DFT results

[HISS] CsSnBr3 (space group I4/mcm), on the lattice of CsPbBr3: theoretical direct band gap = 1.383 eV
[HSE06] monoclinic KZrAsO₅ (space group C2/c): theoretical direct band gap = 4.968 eV
[HSEsol] monoclinic silver dithionate (space group P2₁/m) (remark: doubtful: this method may have relaxed the cell to another structure than the given one): theoretical direct band gap = 3.422 eV
[GLLB-SC] tetragonal MgZn₂S₂Se (space group I4̄m2), shear strain of +2.25% between the [110] and [001] directions: theoretical direct band gap = 3.482 eV
[r2SCAN] rhombohedral ordered Mg₀.₄Cd₀.₆S (space group R3̄m), -2% (101̄0) biaxial strain: theoretical direct band gap = 1.896 eV
[HSE06] trigonal ZrTiGeS₆ (space group P3m1): theoretical direct band gap = 1.409 eV
[PBEsol] ScInAl2N4 (space group P2/m), +2% biaxial strain in the (001) plane: theoretical direct band gap = 1.855 eV
[HSE06] rhombohedral NaIrS₂ (space group R3̄m): theoretical direct band gap = 1.542 eV